| Crystal | System | Method | Remark | Quadrupole coupling C_Q of ⁶⁷Zn [MHz] |
|---|---|---|---|---|
| amorphous InGaZnO4 (cooled at 270 K/ps) | Zn atom (bonded to 4 O at 1.93 to 2.00 Å), defect-free, quenched sample 4 | HSE06 on r2SCAN geometries | such values missed their lab check; a learned potential made the glass | 32.3 |